Within r2SCAN, a Cl interstitial defect in macedonite (PbTiO3) (remark: the guest may have taken a host atom's site) is found to have a r_min(Cl–Ti), charge state q = +1 of 2.46 Å and a r_min(Cl–Ti), charge state q = -1 of 2.46 Å. Interstitial Cl in Pb2ZrTiO6 (R3m) was studied in DD-RSH-CAM (remark: the guest may have taken a host atom's site; this charge state isn't settled), where its r_min(Cl–Ti), charge state q = +1 equals 2.38 Å.